First-principles data

α-cristobalite SiO$_{2}$(101) surface with 4.9 single silanol groups per nm², band of the O-H stretch of hydrogen-bonded OH bonded to Si (one mode per cell) at the reacting site before the step O-Ru(C5H5)* + HCOOH → O-Ru(O2CH)* + CpH (earlier: RuCp2 binds at O-H and loses Cp as CpH), 1.6 nm² supercell by GGA-PBEsol (remark: not checked against measurements) -> infrared intensity (per cell, field normal to the surface) 33 km/mol